Computed values

* Ga₃CuPd₄Ce₂ (space group No. 115): PBEsol mean atomic volume 18.0 Å³ per atom
* Zr₂V₂Se₇Te (space group No. 6), in the unit cell of Hf₂Zr₂Se₇Te: rev-vdW-DF2 magnetic moment per atom 0.19 Bohr magnetons per atom
* In₄Ag₅Ni (space group No. 12): HSEsol computed band gap Eg 0.00 eV
* SnTiS₂Se₂ (space group No. 164): HSE06 computed band gap Eg 0.59 eV